* one copper atom on an unsupported 1T-HfS2 monolayer with two sulfur vacancies, one on each side, at the closest possible distance, adatom at its adsorption site, supercell with 46 sheet atoms: r2SCAN+rVV10 highest occupied eigenvalue aligned to the electrostatic vacuum potential on the atom's side -5.03 eV, LUMO energy referenced to vacuum at the atom-bearing face -4.93 eV